Computed values

We ran DFT (PBEsol) on Al2B3As3Sb2 (Imm2) and found that its mean atomic volume is 18.7 Å^3/atom.
When the (110) surface plane of Nb3IrPt2 (P4/mmm) (7.9 Å film) is calculated with DFT (r2SCAN), the DOS near EF (about ±0.2 eV) is 1.015 states/eV per atom.
When a Ti_Tm center in TmH3 (P6_3/mmc) (1 in 6) is calculated with hybrid DFT (HSE06), the DOS near EF (about ±0.4 eV) is 0.095 states/eV per atom, the spin polarization P close to the Fermi level is 75.30 %, the net magnetic moment of the simulation cell (spin only) is 10.81 Bohr magnetons and the highest spin magnetic moment among all atomic sites is 1.965 Bohr magnetons.
We ran DFT (r2SCAN) on the (10-10) surface plane of TaW6 (R-3) (10.3 Å film) and found that its surface energy per unit area is 3.67 J/m².
We ran r2SCAN+SOC on a V_Bi× center (site 2 of 2) in Ba8Bi5Se (I-4) (28-atom cell) and found that its DOS near EF (about ±0.4 eV) is 0.139 states/eV per atom.
We ran r2SCAN+rVV10 on Co substituting for Hg in montroydite (HgO) (Pnma) (1 in 16) and found that its net magnetic moment of the simulation cell (spin only) is 3 Bohr magnetons and its highest spin magnetic moment among all atomic sites is 2.474 Bohr magnetons.
When the (001) surface plane of Ti2IrGe2 (C2/m) (8.4 Å film) is calculated with hybrid DFT (HSE06), the work function is 4.04 eV.
We ran rVV10 on Ti2VC3 (I4/mmm) and found that its DOS near EF (about ±0.4 eV) is 0.374 states/eV per atom.
We ran DFT (r2SCAN) on a Ga_P× center (site 4 of 4) in Ga7AlP4As4 (R3m) (48-atom cell) (remark: doubtful: the moment doesn't fit the electron count, so bands are partly filled on this k-mesh) and found that its calculated maximum bandgap in the neighbourhood of the Fermi energy is 0.659 eV and its calculated occupied-unoccupied gap is 0.000 eV.
We ran DFT (r2SCAN) on Sn2PN3 (P2_1) and found that its mean atomic volume is 13.5 Å^3/atom.
We ran TASK on Rb2TlCl5 (I4mm) and found that its calculated Eg is 3.17 eV.
We ran DFT (PBEsol) on the (010) surface plane of Zr2Ti3RuN6 (C2/m) (9.2 Å film) and found that its work function is 3.22 eV.
We ran AM05 on a Sr_i× center in SrMgIrO6 (P312) (27-atom cell, from the pure elements) (remark: doubtful: it includes the strain energy of another functional's geometry) and found that its E_form is -5.04 eV.
We ran HSE03 on an Ag_Cu center in PuCu2Si2 (I4/mmm) (1 in 10) (remark: not the ground state) and found that its DOS near EF (about ±0.4 eV) is 0.220 states/eV per atom, its spin polarization P close to the Fermi level is 5.50 %, its net magnetic moment of the simulation cell (spin only) is 25.04 Bohr magnetons and its highest spin magnetic moment among all atomic sites is 4.745 Bohr magnetons.
We ran HSE06+BSE on MgTeMoO6 (P2_12_12) and found that its Eb (lowest direct exciton) is 0.810 eV, its optical gap (lowest bright exciton) is 3.440 eV, its absorption edge at α = 10 μm⁻¹ is 3.374 eV, its R at 589 nm is 15.94 % and its 589 nm refractive index is 2.329.
We ran DFT (PBEsol) on the (10-10) surface plane of Mg2Tl (P-62m) (7.0 Å film) and found that its surface energy per unit area is 0.65 J/m².
When a neutral Cl vacancy in rock-salt KCl (Fm-3m) (32-atom cell) is calculated with hybrid DFT (HSE06), the calculated maximum bandgap in the neighbourhood of the Fermi energy is 4.849 eV, the calculated occupied-unoccupied gap is 0.728 eV, the net magnetic moment of the simulation cell (spin only) is 1 Bohr magnetons and the highest spin magnetic moment among all atomic sites is 0.015 Bohr magnetons. When undoped KCl (rock-salt, Fm-3m) is measured, the band gap is 8.5 eV (approximate).
When In2Sb4TeSe7 (Pm) is calculated with MS1 (remark: doubtful: it includes the strain energy of another functional's geometry), the E_mix (ref. InSb2Te4 and InSb2Se4, both R-3m) is -3.597 meV per atom.
When double perovskite Ca2ScSbO6 is calculated with hybrid DFT (HSE06), the calculated maximum bandgap in the neighbourhood of the Fermi energy is 5.782 eV and the calculated occupied-unoccupied gap is 5.782 eV.
We ran DFT (r2SCAN) on Ti substituting for Hf in Hf4ZrN4 (I4/m) (1 in 16) and found that its DOS near EF (about ±0.4 eV) is 0.375 states/eV per atom.
We ran rVV10 on a freestanding sheet of TaSnS4 (P2_1/m) (2 layers) and found that its cleavage energy Ecl is 0.42 J/m².
We ran DFT (PBEsol) on YMn2Si (R3m) and found that its bulk modulus is 133 GPa.
We ran SevenNet-l3i5 (machine-learned potential) on a neutral Mg-on-P antisite (site 1 of 3) in Mg5P8 (C2/m) (26-atom cell, P-rich) and found that its E_form is 2.84 eV.
We ran DFT (PBEsol) on Mg2Zn3SSe4 (Cm) and found that its mean atomic volume is 23.1 Å^3/atom.
When a neutral Cu interstitial in K2YSbS4 (P2/m) (32-atom cell, from the pure elements) is calculated with DFT (PBEsol), the E_form is 1.53 eV.
When the (0001) surface of HoH3O3 (P63/m) (3.5 Å film) is calculated with HSE03, the net magnetic moment μ is 0.57 Bohr magnetons per atom.
We ran DFT (PBEsol) on a Nb_Ta center in TaMoAs4 (Cm) (1 in 6) and found that its substitutional energy is -0.29 eV.
We ran DFT (PBEsol) on an Al_Ga center in TiCoPtGa (R3m) (1 in 8) and found that its lattice constant a is 4.259 Å, its c lattice constant is 10.41 Å, its average nearest-neighbor distance at the 8-coordinate dopant site is 2.588 Å and its per-atom volume change ΔV/V0 is -0.006 %.
When a H_i× center in Si4Sn3Ge (P-43m) (32-atom cell) is calculated with LAK, the DOS near EF (about ±0.4 eV) is 0.117 states/eV per atom.
When the (110) surface plane of L21 NbCo2Ga (6.2 Å film) is calculated with BEEF-vdW, the DOS near EF (about ±0.2 eV) is 0.847 states/eV per atom and the spin polarization P close to the Fermi level is -3.98 %.
We ran r2SCAN+D3(BJ)+SOC on a Ta_i× center in TaWMoP3 (Pmm2) (48-atom cell) and found that its DOS near EF (about ±0.4 eV) is 0.408 states/eV per atom.
We ran hybrid DFT (HSE06) on a Re_Hg center in beta-HgS (F-43m) (1 in 16) (remark: doubtful: it includes the strain energy of another functional's geometry) and found that its substitutional energy is 2.20 eV.